Within ωB97X-D3(BJ), the reactant complex (RC) for the ligand-exchange reaction RuH$_{2}$Cl$_{2}$ + AlH$_{3}$ → RuH$_{3}$Cl + AlH$_{2}$Cl in the gas phase (spin triplet) is found to have an Al-Cl bond distance (bond that forms during the reaction) of 3.95 Å and an aluminum-chlorine bond order from Mayer analysis for the bond that the reaction forms of 0.03.
the gas-phase protonolysis TS for Al(CH$_{3}$)$_{2}$Cl + HBr → Al(CH$_{3}$)$_{2}$Br + HCl (singlet PES) was studied in ωB97X-D3(BJ), where its length of the Al-Cl bond being cleaved equals 2.31 Å, its breaking-bond Al-Cl MBO equals 0.68, its length of the H-Br bond being cleaved equals 1.66 Å, its breaking-bond H-Br MBO equals 0.51, its bond-forming Al···Br distance equals 2.52 Å and its Al–Br Mayer bond order (forming bond) equals 0.57.
Within ωB97X-D3(BJ), the transition state of the gas-phase ligand exchange RhCl3 + Al(N(CH3)2)3 → Rh(N(CH3)2)Cl2 + Al(N(CH3)2)2Cl (S = 0 pathway, step 2 of 2) (remark: spin-contaminated) is found to have an Al-Cl bond distance (bond that forms during the reaction) of 2.18 Å and an aluminum-chlorine bond order from Mayer analysis for the bond that the reaction forms of 0.79.
the reactant complex (RC) for the ligand-exchange reaction Ta(CH$_{3}$)$_{2}$Cl$_{3}$ + Al(CH$_{3}$)$_{3}$ → Ta(CH$_{3}$)$_{3}$Cl$_{2}$ + Al(CH$_{3}$)$_{2}$Cl in the gas phase (S = 0) was studied in ωB97X-D3(BJ), where its Al-Cl bond distance (bond that forms during the reaction) equals 2.61 Å and its aluminum-chlorine bond order from Mayer analysis for the bond that the reaction forms equals 0.25.